| compound | symmetry | method | result |
|---|---|---|---|
| Ga3PdZr3 | C2/m | r2SCAN | interband ε2 (0.5 eV) 61; interband ε2 (0.75 eV) 46; interband ε2 (1 eV) 34; interband ε2 (1.25 eV) 25; interband ε2 (1.5 eV) 21; interband ε2 (2 eV) 15 |
| CaCu9Y2 | R-3m | r2SCAN | interband ε2 (3 eV) 7.9; interband ε2 (5 eV) 5.7 |
| Ir3Mg5 | Cmmm | r2SCAN | interband ε2 (0.5 eV) 58; interband ε2 (0.75 eV) 51; interband ε2 (1 eV) 45; interband ε2 (1.25 eV) 37; interband ε2 (1.5 eV) 26; interband ε2 (2 eV) 19 |
| Rh5RuZr6 | Cmmm | r2SCAN | interband ε2 (0.5 eV) 65; interband ε2 (0.75 eV) 31; interband ε2 (1 eV) 22; interband ε2 (1.25 eV) 19; interband ε2 (1.5 eV) 14; interband ε2 (2 eV) 12 |